Relaxed structures from a DFT study of the aqueous cleavage of the Si-C bond of Si(CH3)(OH)2-CH3 (a cluster model of a low-k organosilicate) by HF2⁻; 3 further explicit waters

They can include metastable forms and fragments. Learned potentials proposed many of the starting structures.

The reactants' complex (2 C, 2 F, 15 H, 5 O and 1 Si atoms, charge -1, singlet), relaxed in B3LYP-D4 in a continuum of water:
25
pbc="F F F"
C -1.683 -0.948 2.088
Si -0.891 0.252 0.916
O -1.22 -0.339 -0.608
O 0.757 0.305 1.132
C -1.503 1.992 1.115
F 2.218 0.528 -2.305
F -0.024 0.787 -2.688
O 2.283 2.283 -0.169
O 2.18 -1.426 -0.398
O -0.142 -2.853 -1.035
H -2.773 -0.986 1.934
H -1.495 -0.65 3.133
H -1.279 -1.963 1.943
H -0.821 0.128 -1.383
H 1.297 -0.393 0.671
H -1.238 2.387 2.11
H -2.6 2.033 1.013
H -1.06 2.655 0.355
H 1.064 0.662 -2.521
H 1.729 1.711 0.403
H 2.364 1.748 -0.985
H 1.455 -2.029 -0.683
H 2.266 -0.779 -1.134
H -0.638 -2.006 -0.936
H -0.245 -3.098 -1.967

The products' complex (2 C, 2 F, 15 H, 5 O and 1 Si atoms, charge -1, singlet), relaxed in B3LYP-D4 in a continuum of water:
25
pbc="F F F"
C -1.995 -2.745 -0.96
Si -1.468 -1.098 -0.344
O -0.641 -1.21 1.048
O -2.731 -0.064 -0.265
C 2.946 -0.773 -0.591
F -0.441 -0.46 -1.459
F -0.306 0.874 2.42
O 1.75 1.982 1.292
O -1.865 2.247 0.803
O 0.313 2.365 -1.027
H -1.127 -3.415 -1.062
H -2.709 -3.209 -0.261
H -2.482 -2.655 -1.944
H -0.493 -0.384 1.621
H -2.533 0.837 0.119
H 2.08 -1.04 0.03
H 3.744 -0.362 0.046
H 3.318 -1.669 -1.11
H 2.643 -0.018 -1.331
H 1.005 1.524 1.776
H 2.444 1.312 1.199
H -1.201 2.46 0.11
H -1.318 1.807 1.507
H 0.153 1.467 -1.364
H 0.913 2.229 -0.253

An intermediate (2 C, 2 F, 15 H, 5 O and 1 Si atoms, charge -1, singlet), relaxed in B3LYP-D4 in a continuum of water:
25
pbc="F F F"
C 0.459 -3.013 -1.715
Si -0.127 -1.37 -1.152
O -1.176 -1.47 0.035
O 0.305 -0.057 -1.842
C 2.258 -1.22 1.021
F -2.232 0.348 1.218
F 1.217 2.801 0.82
O -2.618 2.427 -0.287
O -0.277 1.422 2.714
O -0.068 2.419 -1.128
H 0.603 -3.684 -0.856
H -0.311 -3.457 -2.37
H 1.394 -2.92 -2.284
H -1.636 -0.658 0.533
H 0.072 1.459 -1.411
H 3.109 -1.157 1.716
H 2.646 -1.313 -0.004
H 1.652 -2.102 1.277
H 1.651 -0.308 1.115
H -2.544 1.614 0.286
H -3.251 2.193 -0.983
H -1.001 1.028 2.173
H 0.27 1.916 2.071
H 0.633 2.629 -0.075
H -1.03 2.475 -0.869

An intermediate (2 C, 2 F, 15 H, 5 O and 1 Si atoms, charge -1, singlet), relaxed in B3LYP-D4 in a continuum of water:
25
pbc="F F F"
C 2.104 -0.346 -0.602
Si 0.372 -1.067 -0.531
O -0.452 -1.253 0.97
O -0.325 0.704 -0.505
C -0.593 -1.476 -2.089
F 0.986 -2.712 -0.322
F -0.104 2.091 -2.422
O 0.845 2.458 1.233
O 0.381 0.393 3.093
O -2.818 0.108 0.988
H 2.823 -1.055 -1.037
H 2.443 -0.118 0.423
H 2.141 0.593 -1.175
H -0.388 -2.161 1.302
H -1.259 0.735 -0.229
H -0.298 -0.796 -2.906
H -0.445 -2.511 -2.431
H -1.671 -1.317 -1.92
H -0.204 1.459 -1.576
H 0.421 1.847 0.576
H 0.235 3.207 1.305
H 0.583 1.207 2.583
H 0.078 -0.227 2.394
H -2.821 0.709 1.748
H -2.033 -0.472 1.13
